DFT results

Formula & Space group & Case & Functional & Result \\
\hline
Ca$_5$Sn$_2$Sb & #69 & $\mathrm{Zn_{Sn}}$, 1 in 8 & DFT-LDA & electronic density of states near the Fermi level (within about 0.4 eV) 0.441 states/eV per atom \\
Sc$_2$Se$_2$Te & #71 & - & HISS & volume per atom 27.0 Å³ per atom \\
SnGe$_2$Si$_5$ & #121 & $\mathrm{Sb_{Si}}$ (next to 4 Si), 1 in 25 & DFT (PBEsol) & substitution energy 1.05 eV \\
Au3Cu & R-3m & (11-20) surface, 7.1 Å film & DFT (PBEsol) & surface energy σ 1.33 J m⁻² \\